Calculated properties

compound, case, functional, remark, result
Si substituting for Hf at the (110) twin boundary in monoclinic HfO2, "charge number 0, interfacial solute concentration of one atom per 1.15 nm^2", DD-PBE0, not checked against measurements; the cut leaves faces that lie above the crystal's plain ones, "Rice-Wang strengthening energy per solute atom (positive = strengthening, negative = embrittling), solute in its most stable site on either fracture surface -0.97 eV"
Cl solute at the (20-21)[1-210] symmetrical tilt grain boundary in hcp Ru, solute coverage of one atom per 0.72 nm², r2SCAN meta-GGA, only its sign was checked against measurements; the host has moments that may be an artifact, "change in Griffith work of interfacial separation per solute atom (Rice-Wang, negative if embrittling), solute kept at the site where cleavage finds it -4.08 eV; solute-induced change in work of separation, without solute migration to a more stable surface site -0.91 J m-2"
Mn at the Cu(111)/Ta-terminated rock-salt TaN(111) coincidence interface, "A = 0.72 nm² per solute, coincidence lattice of 13:9 surface meshes, azimuthal rotation 13.9°, TaN strained by -2.3% and -2.3%", RPBE, "the same calculation in r2SCAN missed its lab check; an idealized interface, with no sites tried inside the TaN; the partner has distorted; the conductor would break within itself first", "Rice-Wang ΔW_sep per solute, solute retained on the cleaved TaN surface (< 0 embrittling) 0.20 eV"
Ca at the Σ3 (111)[1-10] symmetric tilt grain boundary in bcc Mo, one solute atom per 0.69 nm², RPBE, only its sign in r2SCAN was checked against measurements, "Rice-Wang strengthening energy per solute atom (positive = strengthening, negative = embrittling), solute in its most stable site on either fracture surface -3.06 eV"
W in place of Ti at the coincidence-lattice heterointerface of C54 TiSi2(001) and body-centred cubic Ta(110), "1.18 nm²/solute atom, surface cells 6:15, twist θ = 10.7°, ε(Ta) = 1.6% and 0.2%, a < b < c", RPBE, "the same calculation in r2SCAN missed its lab check; an idealized interface, with no sites tried inside the Ta; the conductor would break within itself first", "change in ideal work of separation per segregant atom, Rice-Wang thermodynamic model, segregant on the Ta fracture surface (negative if embrittling) 2.60 eV"
Al substitution for Si at the Si-terminated NiSi2(111) ∥ O-terminated α-quartz SiO2(0001) CSL interface, "A = 0.88 nm² per solute, coincidence lattice of 7:4 surface meshes, azimuthal rotation 19.1°, SiO2 strained by 2.4% and 2.4%", r2SCAN meta-GGA, "this method missed its lab check; an idealized interface, with no sites tried inside the SiO2; the partner has distorted; the conductor would break within itself first; the bare oxygen-rich face may have a lower form", "Rice-Wang ΔW_sep per solute, solute retained on the cleaved NiSi2 surface (< 0 embrittling) 0.63 eV; change in ideal work of separation per unit area on solute segregation, solute remaining on the NiSi2 surface 0.11 J m-2"
W substituting for Cu at the coincidence interface of Al-terminated θ-CuAl2(001) with TiN(001), "A = 0.72 nm² per solute, coincidence lattice of 1:4 surface meshes, azimuthal rotation 0°, TiN strained by 0.3% and 0.3%", GGA-PBEsol, "the same calculation in r2SCAN missed its lab check; an idealized interface, with no sites tried inside the TiN; may depend strongly on the coverage", "Rice-Wang ΔW_sep per solute, solute retained on the cleaved TiN surface (< 0 embrittling) 5.35 eV"
Zr solute at the Σ7(321)[-111] STGB of fcc Rh, solute coverage of one atom per 0.81 nm², r2SCAN meta-GGA, only its sign was checked against measurements; the host has moments that may be an artifact, "change in Griffith work of interfacial separation per solute atom (Rice-Wang, negative if embrittling), solute kept at the site where cleavage finds it -0.01 eV; solute-induced change in work of separation, without solute migration to a more stable surface site 0.00 J m-2"
N at the Ta Σ3 (112) symmetric tilt GB with [1-10] tilt axis (bcc), solute coverage of one atom per 0.80 nm², RPBE, only its sign in r2SCAN was checked against measurements, "Rice-Wang strengthening energy per solute atom (positive = strengthening, negative = embrittling), solute in its most stable site on either fracture surface -0.09 eV"
"interfacial Ru in the Ir(111)/N-TaN(0001) coincidence interface (N-terminated TaN, WC structure type)", "A = 1.02 nm² per solute, coincidence lattice of 16:13 surface meshes, azimuthal rotation 13.9°, TaN strained by 2.7% and 2.7%", GGA-PBEsol, "the same calculation in r2SCAN missed its lab check; an idealized interface, with no sites tried inside the TaN; the fracture surfaces are metastable", "Rice-Wang ΔW_sep per solute, solute retained on the cleaved TaN surface (< 0 embrittling) 1.20 eV"
P at the Σ7 (321)[-111] symmetric tilt grain boundary in fcc Cu, one solute atom per 0.96 nm², r2SCAN meta-GGA, only its sign was checked against measurements, "Rice-Wang strengthening energy per solute atom (positive = strengthening, negative = embrittling), solute in its most stable site on either fracture surface -0.62 eV; W_sep(segregated) − W_sep(clean), solute at the lowest-energy site on either fracture surface -0.10 J m-2"
Mo at a Si site of the [001] Σ5 (310) symmetric tilt grain boundary in C1 (CaF2-type) CoSi2, solute coverage of one atom per 0.89 nm², RPBE, not checked against measurements; the fracture surfaces are metastable; the host has moments that may be an artifact, "Rice-Wang strengthening energy per solute atom (positive = strengthening, negative = embrittling), solute in its most stable site on either fracture surface -1.12 eV"
Cl at the Σ17 (530)[001] symmetric tilt grain boundary in bcc W, one solute atom per 0.88 nm², GGA-PBEsol, only its sign in r2SCAN was checked against measurements, "Rice-Wang strengthening energy per solute atom (positive = strengthening, negative = embrittling), solute in its most stable site on either fracture surface -4.71 eV"